Computed values

TaP (space group I41md, no. 109), freestanding 0.57 nm (001) film, 4 atomic layers thick, inequivalent surfaces, Ta-terminated top covered by an ordered hydrogen overlayer at 9 atoms nm⁻²; PBEsol on rescaled r2SCAN geometries (remark: not checked against measurements; the relaxation wasn't fully converged); adsorption energy per H atom (against ½ H2, negative if bound, without zero-point energy) -1.16 eV
TiSi2 (space group Fddd, no. 70), freestanding 0.87 nm (111) film, a the shortest and c the longest lattice parameter, 14-atomic-layer film, Si-terminated top and bottom by a cut 0.28 Å above the next Si layer, H coverage of 4.4 atoms/nm² as an ordered layer on the top face; RPBE on rescaled r2SCAN geometries (remark: not checked against measurements; for the clean film: partly reconstructed from the ideal cut); adsorption energy per H atom (against ½ H2, negative if bound, without zero-point energy) -0.16 eV